rev-vdW-DF2 run on surface decomposition of Si2H6* to SiH3SiH2* + H* on the Si termination of tetragonal-phase WSi2(112) finished: Si-H distance in the transition state (breaking bond) = 1.60 Å, magnitude of the transition state's imaginary frequency (rigid slab) = 185 cm-1, net Bader charge on the adsorbate in the transition state = -0.19 e, zero-point correction to the forward barrier = -0.09 eV
rev-vdW-DF2 run on SiH4* + Cl* -> SiH3* + HCl* step on the Si-terminated tetragonal MoSi2(112) slab finished: Si-H distance in the transition state (breaking bond) = 1.80 Å, H-Cl distance in the transition state (forming bond) = 1.70 Å, magnitude of the transition state's imaginary frequency (rigid slab) = 800 cm-1, net Bader charge on the adsorbate in the transition state = -0.38 e, zero-point correction to the forward barrier = -0.09 eV